Simulation summary

Calculations on interstitial N in skutterudite CoAs3 (Im-3) with r2SCAN, against HSE06's band edges yield a min(ET − EV, EC − ET) for the deepest defect level of 0.13 eV.
Calculations on Zn_Ga in SnGa2Te (I-42d, No. 122) with r2SCAN, against HSE06's band edges yield a min(ET − EV, EC − ET) for the deepest defect level of 0.04 eV and a depth of the impurity acceptor level above the top of the valence band of 0.04 eV.
With r2SCAN+rVV10, against HSE06's band edges, we obtain for Cd_i in AlIn7Sb8 (F-43m, No. 216) a min(ET − EV, EC − ET) for the deepest defect level of 0.07 eV.
Calculations on Mg_i in Ga5Lu3O12 garnet with r2SCAN, against HSE06's band edges yield a min(ET − EV, EC − ET) for the deepest defect level of 1.13 eV.
Calculations on Li_Zn in BeZn3O4 (I-42m, No. 121) with r2SCAN, against HSE06's band edges yield a min(ET − EV, EC − ET) for the deepest defect level of 0.76 eV and a defect acceptor level above the valence band edge of 0.76 eV.
Calculations on interstitial Cu in CoSbS (P213) with r2SCAN, against HSE06's band edges yield a min(ET − EV, EC − ET) for the deepest defect level of 0.30 eV.
With r2SCAN, against HSE06's band edges, we obtain for Co_i in In2ZnAg2S5 (Cm, No. 8) a min(ET − EV, EC − ET) for the deepest defect level of 0.58 eV.
With r2SCAN+rVV10, against HSE06's band edges, we obtain for Na_Cd in Cd2TeSe (P-4m2, No. 115) a min(ET − EV, EC − ET) for the deepest defect level of 0.28 eV, a defect acceptor level above the valence band edge of 0.28 eV and an acceptor-related emission peak energy of 0.86 eV.